{"formula": "hexagonal La₂O₃", "case": "Ge_La-N_O associate, charge +3, spin 1/2, on the O site with 4 La at a mean 2.39 Å, about C1 symmetry, nucleus: La with 7 O at 2.32 to 2.85 Å and 1 N at 2.86 Å, 2.86 Å from the atom with the most spin", "xc": "DD-PBE0 on HSE06 geometries", "remark": "the isotropic part lacks core polarization", "A_iso(¹³⁹La) [MHz]": -15.3, "anisotropic ¹³⁹La hyperfine coupling constant b (A∥ = a + 2b) [MHz]": 3.27}